At the MACE-MPA-0 (machine-learned potential) level, V5Ge in Cmmm (at 15 GPa) shows a volume of 12 Å³ per atom.
According to vdW-DF3-opt1, K2InH5 in P4/mmm has a volume of 17 Å³ per atom.
According to PET-OMAD-S (machine-learned potential), In2AlGaAs2Sb2 in Pm (under biaxial strain of -1.5% in the (001) plane) has a volume of 28 Å³ per atom.
According to SevenNet-0+D3(BJ) (machine-learned potential), BaMgSe2O6 in R-3 has a volume of 15 Å³ per atom.